Cs₂Sb₂Fe₂O₇ (P-3m1, No. 164)
functional: PBE+U
formation enthalpy: -1.8 eV per atom

CsPbBr3 (I4/mcm)
functional: DFT (LDA)
formation enthalpy: -1.5 eV per atom